Computed values

HISS run on trigonal BiMnCsCl₆ [P312], (112̄0) face, 10.2 Å thick film (remark: doubtful: it includes the strain energy of another functional's geometry) finished: surface energy γ = 0.16 J m⁻²
DFT (r2SCAN) run on La3Pt3Ni [Imm2] finished: mean atomic volume = 23.6 Å^3/atom
DFT (PBEsol) run on orthorhombic NiHfGe [Pnma], (010) face, 3.8 Å thick film finished: electronic density of states near the Fermi level (within about 0.2 eV) = 0.634 states/eV per atom
DFT (r2SCAN) run on orthorhombic CuSbSF₂ [Cmcm] finished: hole effective mass (harmonic mean over directions) = 2.602 m0